Simulation summary

We ran DFT (PBEsol) on a (001) thin film of zirconium zinc carbide (Zr$_{2}$ZnC) (thickness ≈ 9 Å, indices referred to the ordered cell) and found that its lattice constant a is 3.281 angstrom, its unit-cell parameter b is 17.10 angstrom, its mean NN distance is 2.340 angstrom and its vertical distance between the top and bottom atoms is 6.893 angstrom. We ran DFT (PBEsol) on Mg3Cu8In in Cm and found that its lattice constant a is 8.524 angstrom, its unit-cell parameter b is 4.920 angstrom and its length of lattice vector c is 8.489 angstrom. We ran DFT (r2SCAN) on MgZnSe2 in Pmc21 and found that its lattice constant a is 4.099 angstrom, its unit-cell parameter b is 7.135 angstrom and its length of lattice vector c is 6.709 angstrom. When Nb substituting for Sn in CaLa2SnO6 in R-3 (1 in 4) is calculated with DFT (r2SCAN), the lattice constant a is 5.973 angstrom, the length of lattice vector c is 14.05 angstrom, the average distance from the impurity site to the 6 nearest atoms is 2.052 angstrom and the change in average atomic volume is -0.469 %. When $\mathrm{Mg_{Ca}}$ in cubic Laves phase CaRh$_{2}$ (substitution level 1/8) is calculated with DFT (r2SCAN), the lattice constant a is 7.483 angstrom, the average distance from the impurity site to the 16 nearest atoms is 3.068 angstrom and the change in average atomic volume is -1.118 %. We ran DFT (r2SCAN) on Mg$_{3}$Ir$_{2}$RhIn$_{3}$ intermetallic in P-62m, #189 and found that its lattice constant a is 7.657 angstrom, its length of lattice vector c is 3.142 angstrom, its crystallographic density D$_{x}$ is 9.417 g/cm3, its mean NN distance is 2.762 angstrom and its shortest nearest-neighbor distance is 2.705 angstrom. We ran DFT (r2SCAN) on In substituting for Sn in SnGe5Si2 in Pmm2 (1 in 4) and found that its lattice constant a is 4.024 angstrom, its unit-cell parameter b is 8.097 angstrom, its length of lattice vector c is 5.753 angstrom, its average distance from the impurity site to the 4 nearest atoms is 2.577 angstrom and its change in average atomic volume is -0.069 %. When $\mathrm{Pd_{Ni}}$ (site 2 of 2) in MgNi$_{2}$O$_{6}$Sb in R3, #146 (substitution level 1/8) is calculated with DFT (r2SCAN), the lattice constant a is 5.095 angstrom, the length of lattice vector c is 13.86 angstrom, the average distance from the impurity site to the 6 nearest atoms is 2.034 angstrom and the change in average atomic volume is 1.786 %. When Si substituting for Ga (6-fold site) in YSc5Ga2N8 in Cm (1 in 6) is calculated with DFT (r2SCAN), the lattice constant a is 13.80 angstrom, the unit-cell parameter b is 3.195 angstrom, the length of lattice vector c is 10.63 angstrom and the change in average atomic volume is 0.083 %. We ran DFT (r2SCAN) on Ga substituting for In in Nb3In in P4/mmm (1 in 8) and found that its lattice constant a is 3.434 angstrom, its length of lattice vector c is 6.322 angstrom, its average distance from the impurity site to the 14 nearest atoms is 3.098 angstrom and its change in average atomic volume is -1.127 %. We ran DFT (r2SCAN) on Ga substituting for Al in KNaAl2Si2 in P4mm (1 in 16) and found that its lattice constant a is 4.164 angstrom, its length of lattice vector c is 8.072 angstrom, its average distance from the impurity site to the 4 nearest atoms is 2.577 angstrom and its change in average atomic volume is 0.006 %. When $\mathrm{Ru_{Co}}$ (next to 10 Co and 2 Nb) in NbCo$_{5}$ intermetallic in C2/c, #15 (substitution level 1/30) is calculated with DFT (PBEsol), the lattice constant a is 7.614 angstrom, the unit-cell parameter b is 4.394 angstrom, the length of lattice vector c is 8.587 angstrom, the average distance from the impurity site to the 12 nearest atoms is 2.558 angstrom and the change in average atomic volume is 0.774 %.